According to r2SCAN+rVV10, chalcopyrite MgSnSb₂ has a highest phonon frequency ω_max of 266 1/cm, a maximum ωLO(Γ) of 266 1/cm, a ⟨ωph⟩ of 143 1/cm, a Debye temperature from the first moment of the phonon density of states of 274 K, a widest gap in the phonon density of states of 59 1/cm and a ZPVE of 26.6 meV/atom. According to r2SCAN+rVV10, TaTe₄ (P4/ncc, #130) (for T = 300 K) (remark: metallic, and in good metals electrons carry most of the heat; the lattice part leaves out scattering by electrons, so may be too high) has a lattice thermal conductivity along the a axis of 2.5 W m-1 K-1, a lattice thermal conductivity along the b axis of 2.5 W m-1 K-1 and a c-axis phonon thermal conductivity kph of 6.0 W m-1 K-1.